Computed values

Within r2SCAN, Rb3K2I5 (space group Immm) is found to have a hole effective mass (harmonic mean over directions) of 1.263 m0. Within r2SCAN+D3(BJ), TiSb2O6F2 (space group P-3) (remark: doubtful) is found to have a hole effective mass (harmonic mean over directions) of 2.968 m0. SrGa4Se7 (space group C2/c) was studied in r2SCAN (remark: doubtful), where its hole effective mass (harmonic mean over directions) equals 1.148 m0. AgZn2AlS3O (space group Cm) was studied in LMBJ (remark: doubtful), where its hole effective mass (harmonic mean over directions) equals 1.296 m0. Within LDA, NaAgTe (space group Cmme) is found to have a hole effective mass (harmonic mean over directions) of 2.393 m0, an arithmetic mean of the Voigt and Reuss shear moduli of 9.09 GPa, a polycrystalline Young's modulus (Hill) of 24.38 GPa, a Poisson's ratio (Voigt–Reuss–Hill average) of 0.341 and a longitudinal sound speed in the polycrystalline material of 2.728 km/s. W2MoS5Te (space group P3m1) was studied in LDA (remark: doubtful: the gap is so narrow that the bands may be inverted), where its hole effective mass (harmonic mean over directions) equals 0.999 m0. PbLaO2F (space group P2_1/m) was studied in LDA, where its hole effective mass (harmonic mean over directions) equals 1.258 m0. Within r2SCAN, MgBiSe2Br (space group C2/m) (remark: doubtful) is found to have a hole effective mass (harmonic mean over directions) of 1.096 m0. Within r2SCAN, MgGa2Te3Se (space group P1) is found to have a hole effective mass (harmonic mean over directions) of 0.371 m0, an arithmetic mean of the Voigt and Reuss shear moduli of 17.60 GPa, a polycrystalline Young's modulus (Hill) of 44.47 GPa, an ω_max(Γ) of the simulation cell of 268.9 cm-1, a formation energy referenced to the I-4 phases of MgGa2Te4 and MgGa2Se4 of 9.334 meV per atom and a Poisson's ratio (Voigt–Reuss–Hill average) of 0.263. In2GaAlSb2AsP (space group Cm) was studied in HSE06, where its hole effective mass (harmonic mean over directions) equals 0.139 m0 and its formation energy referenced to the Cm phases of In2GaAlAs3P and In2GaAlSb3P equals 0.443 meV per atom. Sc5InN6 (space group P2/m) was studied in r2SCAN, where its hole effective mass (harmonic mean over directions) equals 0.478 m0. Within AK13, Sn5S3Te2 (space group C2/m) (remark: doubtful) is found to have a hole effective mass (harmonic mean over directions) of 0.105 m0. Within r2SCAN+D4, Zn4HgSTe4 (space group R3m) (remark: doubtful: the gap is so narrow that the bands may be inverted) is found to have a hole effective mass (harmonic mean over directions) of 0.190 m0. InAl3PSb3 (space group Pmm2) was studied in WC, where its hole effective mass (harmonic mean over directions) equals 0.147 m0. Within r2SCAN, Ba4Si2Se7S (space group Pm) is found to have a hole effective mass (harmonic mean over directions) of 0.581 m0, an ω_max(Γ) of the simulation cell of 504.2 cm-1 and a formation energy referenced to the P21/m phases of Ba2SiSe4 and Ba2SiS4 of 4.600 meV per atom. Within PBEsol, MgCd5S4Se2 (space group Cm) is found to have a hole effective mass (harmonic mean over directions) of 0.339 m0, an arithmetic mean of the Voigt and Reuss shear moduli of 16.31 GPa, a polycrystalline Young's modulus (Hill) of 44.67 GPa, an ω_max(Γ) of the simulation cell of 328.6 cm-1, a Poisson's ratio (Voigt–Reuss–Hill average) of 0.369 and a longitudinal sound speed in the polycrystalline material of 4.073 km/s.